First-principles data

| Crystal | System | Method | Remark | Adsorption energy E_ads (negative = exothermic) [eV] |
|---|---|---|---|---|
| NH₃/Si(100)-(2×1)-H (one H bonded to each dimer atom) | undissociated, 0.85 molecules/nm² | RPBE-D3//r2SCAN+rVV10 | not checked against measurements | -0.22 |
| Hf(NMe2)4 adsorbed on fluorinated monoclinic HfO2(-111), with 18.3 F per nm² | undissociated, 0.76 molecules/nm² | HSE06-D3//r2SCAN+rVV10 | not checked against measurements; the surface is metastable, as it has a lower form; a bond of the surface opens | -2.48 |